Simulation summary

When the isolated neutral He–Te diatomic system (lowest-energy electronic solution found, head-on encounter, energy as ECM) is calculated with scalar-relativistic Hartree-Fock (remark: not checked against measurements), the distance of closest approach (at 1000 eV) is 0.2876 Å and the distance of closest approach (at 3000 eV) is 0.1642 Å.

When a polar tetragonal (P4mm) PbTiO3(001) slab between the (001) faces of two short-circuited iridium electrodes (17 cation planes thick, ending in TiO2, fcc Ir strained to fit the film, abrupt single-domain model) is calculated with r2SCAN+rVV10 (remark: this method missed its lab check; carriers spilled into the film in r2SCAN+rVV10, so barriers and fields reflect a pinned band edge, not the interface; includes any change in the interface's bonding), the change in the electron barrier on polarization switching (pointing away from the electrode minus toward it) is 0.89 eV, the change in the electron barrier on polarization switching (pointing away from the electrode minus toward it, scaled to a thick film) is 1.08 eV and the effective screening length is 0.052 Å.

When interstitial O in amorphous In-Ga-Zn oxide (In:Ga:Zn = 3:1:1) is calculated with r2SCAN meta-GGA (remark: a learned potential made the glass; not checked against measurements, and a related check on crystals missed), the standard deviation over sites of the transition level (0/-2) is 0.24 eV and the standard deviation over sites of the transition level above valence band (0/-2) is 0.23 eV.

We ran r2SCAN meta-GGA on interstitial H in amorphous In-Zn oxide (In:Zn = 1:1) (remark: a learned potential made the glass; not checked against measurements; leaves out levels buried in the valence band; some of its traps are shallow in r2SCAN, and may ionise in a larger cell) and found that its standard deviation over sites of the filled Kohn-Sham defect level (charge -1, as a hydroxyl beside two trapped electrons) is 0.27 eV.

When the gas-phase reaction NbCl3 → NbCl2 + Cl is calculated with a collision-limit estimate on PBE0-D3(BJ) (remark: not checked against measurements), the log10 of an upper bound on the high-pressure rate constant in s⁻¹ (200 °C) is -30.0, the log10 of an upper bound on the high-pressure rate constant in s⁻¹ (300 °C) is -22.0 and the log10 of an upper bound on the high-pressure rate constant in s⁻¹ (400 °C) is -16.3.

We ran r2SCAN+rVV10 on a surface Co atom (bonded to 7 Si, and to Si of the adsorbate; 0.5 Å below the adsorbate-free surface's top heavy atom) beside reacted SiH3Cl (split into SiH3 (on Co and Si) and Cl (on Co and Si)) on CoSi2(111) (bare, Si-Co-Si termination) (θ = 0.91 nm⁻²) (remark: other products may be lower) and found that its shortest bond length Co-Si is 2.21 Å, its longest bond length Co-Si is 2.40 Å and its bond length Co-Si (to the adsorbate) is 2.22 Å.

When the gas-phase dissociative ionization e⁻ + In(EtCp)Me → In(EtCp) + CH3⁺ + 2 e⁻ is calculated with B2GP-PLYP-D3(BJ)//ωB97X-D3(BJ) (remark: not checked against measurements), the thermochemical threshold energy at 0 K is 9.91 eV.

When the reaction of HF with InCl2(SbH2)(H2O) in water to give InFCl2(H2O) and SbH3 (in pure water, 1 M undissociated molecules, continuum solvation only) is calculated with ωB97M-V/SMD//B3LYP-D4 (remark: checked against only a few measurements; the continuum hydrates HF too weakly), the Gibbs energy of reaction at 25 °C is 29.6 kJ/mol and the electronic energy of reaction is 43.3 kJ/mol.

We ran LAK on r2SCAN geometries on an O atom (bonded to 1 In and 3 Zn at 1.92 to 2.09 Å) in amorphous In-Zn-O with In:Zn = 1:3 (defect-free quenched configuration #3) (remark: such values missed their lab check; a learned potential made the glass; the sign means little, as η is near 1) and found that its quadrupole coupling C_Q of ¹⁷O is 2.04 MHz.

We ran r2SCAN-D4//ωB97X-D3(BJ) on gaseous Pt(OAc)⁻ (singlet, rearranged, anion of: (acetato)platinum) and found that its electronic energy of the triplet relative to the singlet is 0.34 eV.

We ran RPBE on a regular silicon-silicon bond near the interface of SiO2 with (001) silicon (structural model 3) (1.6 Å into the Si from interface 1, total charge 0, reaction: Si-Si + H2 → Si-H + H-Si) (remark: one path at one site in one model; not checked against measurements) and found that its reverse barrier is 1.42 eV.

We ran RPBE//r2SCAN+rVV10 on the reaction SiH2Cl2(g) → SiHCl2* + H* (dissociative adsorption) at the two atoms of one dimer (bare Ge and bare Ge) on clean Ge(001)-2×1, strained by −1.5% in its plane (2.48 nm² cell) (remark: r2SCAN+rVV10 missed its lab check on barriers) and found that its activation barrier (from the adsorbed state) is 0.56 eV, its transition-state energy (relative to the separated reactants) is 0.80 eV, its reverse barrier is 1.59 eV and its overall barrier (largest rise from any state to a later one) is 0.80 eV.

When the isolated neutral Si–Ti diatomic system (lowest-energy electronic solution found, head-on encounter, energy as ECM) is calculated with scalar-relativistic r2SCAN (remark: not checked against measurements; r2SCAN's free Ti atom has a configuration that isn't the lowest in CCSD(T)), the distance of closest approach (at 1 eV) is 1.703 Å, the distance of closest approach (at 3 eV) is 1.604 Å, the distance of closest approach (at 10 eV) is 1.410 Å, the distance of closest approach (at 30 eV) is 1.177 Å and the distance of closest approach (at 100 eV) is 0.925 Å.

When Si vacancy in YSi (space group Cmcm) is calculated with PBEsol + transition-state theory with r2SCAN vibrations (remark: the same calculation in r2SCAN missed its lab check on diffusion in compounds; a lower path may exist), the log10 of the defect's own diffusion coefficient in cm²/s at 300 °C (along b) is -37.4.

We ran HSE06 on r2SCAN geometries on an O atom (bonded to 1 Ga and 2 Zn; 1.72 Å from the defect) at interstitial H (charge +1; as a hydroxyl; nearest metals Ga at 2.5 Å, Zn at 2.5 Å, Zn at 2.5 Å, Zn at 2.6 Å and Zn at 2.9 Å) in amorphous InGaZnO_x (In/Ga/Zn molar ratio 1/1/4) (remark: such values missed their lab check; a learned potential made the glass) and found that its quadrupole coupling C_Q of ¹⁷O is -3.70 MHz.

We ran r2SCAN meta-GGA on a C3≡Si• dangling bond near the SiO2/4H-SiC(11-20) interface (0.8 Å into the 4H-SiC from interface 2, total charge 0, reaction: Si-H → bare Si + H in a nearby bond) (remark: one path at one site in one model; the bonds that change differ from those named; an end point may not be fully relaxed; a higher saddle may be missing; more than one step, with one saddle converged; the path dips below its end; the same calculation in HSE06 missed its lab check) and found that its reverse barrier is 1.31 eV.

We ran B3LYP-D4/C-PCM with no outer waters on Y(OH)4(H2O)2⁻ (aq) (distorted octahedral structure, 2S + 1 = 1) and found that its O-H bond length of the most positive H is 0.969 Å, its zero-point energy is 243.0 kJ/mol and its coordination number of Y is 6.

When a Ga atom (bonded to 4 O; 3.41 Å from the defect) at an O vacancy holding two H (charge 0; as two H on metals; the missing O was bonded to 2 Ga and 2 Zn; nearest metals Ga at 1.9 Å, Zn at 2.3 Å, Zn at 2.7 Å, Zn at 3.0 Å and Ga at 3.0 Å) in amorphous Ga-Zn-O with Ga:Zn = 1:1 is calculated with r2SCAN meta-GGA (remark: not checked against measurements; a learned potential made the glass; with the core hole its sign may differ), the initial-state Ga 1s binding-energy shift (relative to its element's mean in the defect-free film) is 0.13 eV and the initial-state Ga 1s binding-energy shift (relative to the same atom without the defect) is 0.34 eV.

When ZrO2:Mg (3.12 cat%) in the monoclinic P21/c phase with compensating V_O on 1.56% of sites (-1% biaxial strain relative to the polar phase's (001) plane, lowest-energy orientation for this phase, one Zr31MgO63 SQS cell) is calculated with GGA-PBEsol (remark: not checked against measurements), the mean static permittivity (at fixed strain) is 19.5, the static permittivity normal to the film (at fixed strain, with its long axis along the film's normal and its twofold axis in the film's plane) is 16.6, the mean optical permittivity is 5.24, the lowest principal static permittivity (at fixed strain) is 16.4, the middle principal static permittivity (at fixed strain) is 20.8 and the highest principal static permittivity (at fixed strain) is 21.4.

When the reaction MoH((CH3)3CN)2Cl* → Mo((CH3)3CN)2Cl* + H* on Mo(110) is calculated with r2SCAN+rVV10//rev-vdW-DF2 (remark: this method puts whole depositions too far uphill; a ligand is bound by another atom than usual), the reaction energy (each species adsorbed separately) is 0.43 eV.

When the gas-phase ion-pair formation e⁻ + Co(EtCp)2 → Co(EtCp)⁺ + EtCp⁻ + e⁻ is calculated with r2SCAN-D4//ωB97X-D3(BJ) (remark: not checked against measurements), the thermochemical threshold energy at 0 K is 8.92 eV.

We ran rev-vdW-DF2 on Si2H6 on the Sc/Si-terminated ScSi(010) surface (c < a < b setting) and found that its zero-point energy change on adsorption is -0.04 eV, its net Bader charge on the adsorbate is -1.14 e, its work function change on adsorption (one adsorbate per 1.16 nm²) is 0.74 eV and its highest harmonic wavenumber of the adsorbate is 2082 cm-1.

When the reaction Rh(Cp)* + H* → Rh* + CpH* on Rh(211) is calculated with harmonic transition-state theory on r2SCAN+rVV10//rev-vdW-DF2 (remark: the same calculation in rev-vdW-DF2 missed its lab check on barriers; only an estimate, as no saddle converged; the slab's lower magnetic state isn't used), the log10 of the forward rate constant in s⁻¹ (200 °C, per site at unit coverages) is 2.8, the log10 of the forward rate constant in s⁻¹ (300 °C, per site at unit coverages) is 4.5, the log10 of the forward rate constant in s⁻¹ (400 °C, per site at unit coverages) is 5.8 and the log10 of the backward rate constant in s⁻¹ (300 °C, per site at unit coverages) is 10.3.

We ran B2GP-PLYP-D3(BJ)//ωB97X-D3(BJ) on gaseous W(NMe2) (name: (dimethylamido)tungsten) (remark: not checked against measurements; spin-contaminated) and found that its anion vertical detachment energy is 0.52 eV.

When a slab of Pca2_1 Hf0.5Zr0.5O2(111) in contact on both sides with the (111) surface of short-circuited rhodium electrodes (6 cation planes thick, ordered alloy, fcc Rh strained to fit the film, abrupt single-domain model, polarization counted from cubic fluorite, polarized from bottom to top, with one O vacancy just under cation plane 2 from the bottom (by its place in the cubic fluorite), on a site that is fourfold in the bulk, one per 45 Å², neutral cell, planes counted from the interface that the polarization points away from) is calculated with r2SCAN+rVV10 (remark: not checked against measurements; the defect is spread over several sites), the defect-induced band shift relative to the Fermi level in cation plane 1 is -0.37 eV, the defect-induced band shift relative to the Fermi level in cation plane 2 is -0.22 eV, the defect-induced band shift relative to the Fermi level in cation plane 3 is -0.28 eV, the defect-induced band shift relative to the Fermi level in cation plane 4 is -0.16 eV, the defect-induced band shift relative to the Fermi level in cation plane 5 is -0.09 eV and the defect-induced band shift relative to the Fermi level in cation plane 6 is -0.03 eV.

When the reaction Al(CH3CH(CH2)CH3)2(CH2CHCH2)* → Al(CH3CH(CH2)CH3)2* + CH2CHCH2* on Al/Rh-terminated RhAl(110) is calculated with RPBE//rev-vdW-DF2 (remark: the barrier may be far too high, as the path may not begin at the reactant's lowest pose; the path may not begin at the reactant's pose; no saddle was found on the path), the energy of the proposed path's top relative to the gas-phase reactant is -0.30 eV.

When CH3OH* on Ru(10-15) is calculated with detailed balance with unit sticking on RPBE//rev-vdW-DF2 (remark: the same calculation in rev-vdW-DF2 missed its lab check on binding energies), the log10 of the desorption rate constant in s⁻¹ (200 °C) is 12.4, the log10 of the desorption rate constant in s⁻¹ (300 °C) is 13.0 and the log10 of the desorption rate constant in s⁻¹ (400 °C) is 13.4.

We ran PBEsol + Boltzmann transport with a constant mean free path on LaAuIn (space group P-62m) (r2SCAN structure) (remark: the same calculation in r2SCAN missed its lab check; so anisotropic that a polycrystal's value can lie far from the mean) and found that its ordinary weak-field Hall coefficient at 295 K (negative if electron-like) (field along a) is 3.92 ×10⁻¹⁰ m³/C, its ordinary weak-field Hall coefficient at 295 K (negative if electron-like) (field along c) is 12.5 ×10⁻¹⁰ m³/C and its ordinary weak-field Hall coefficient at 295 K (negative if electron-like) (averaged over directions) is 6.77 ×10⁻¹⁰ m³/C.

We ran PBE0-D3(BJ) on the gas-phase reaction GaCl2(OH) → GaCl2 + OH (remark: not checked against measurements) and found that its bond dissociation enthalpy at 298 K is 398.7 kJ/mol and its reaction entropy at 298 K and 1 bar is 151 J/(mol K).

We ran r2SCAN+rVV10 on BuOH adsorbed on dried amorphous SiO2, with strained, exposed Si and 1.4 free OH per nm² (molecularly adsorbed at 0.69 per nm²) (remark: this method missed its lab check; one small patch, and a learned potential made the glass; the surface is metastable, as it has a lower form) and found that its adsorption energy (negative if bound) is -1.64 eV.

We ran r2SCAN+rVV10 on a surface Ti atom (bonded to 5 N, and to N of the adsorbate; 0.1 Å below the adsorbate-free surface's top heavy atom) beside intact adsorbed NEt3 on bare TiN(100) (coverage 0.86 per nm²) and found that its shortest bond length Ti-N is 2.08 Å, its longest bond length Ti-N is 2.12 Å and its bond length Ti-N (to the adsorbate) is 2.61 Å.

When an O atom (bonded to 3 In and 1 Zn at 2.08 to 2.35 Å) in amorphous In-Zn oxide (In:Zn = 5:1) (defect-free, quenched sample 2) is calculated with LAK on r2SCAN geometries (remark: such values missed their lab check; a learned potential made the glass; the sign means little, as η is near 1), the quadrupole coupling C_Q of ¹⁷O is 2.13 MHz.